First-principles data

Compound  Space group  System  Functional  Work of adhesion to Al(111) (PBEsol) [J/m²]  PBEsol wetting ratio with Al(111)  PBEsol interfacial energy with Al(111) [J/m²]
CaZn2  Imma  partner: Al(111), face: (0 1 1)  DFT-PBEsol  1.31  0.67  0.38